Computed values

According to r2SCAN+rVV10 with HSE06 band edges, the Ge2Sb2Te5 (0001)/Cd2GeAs4 (100) interface has a valence-band edge of Ge2Sb2Te5 above that of Cd2GeAs4 of -0.14 eV and a conduction-band edge of Ge2Sb2Te5 above that of Cd2GeAs4 of -0.57 eV.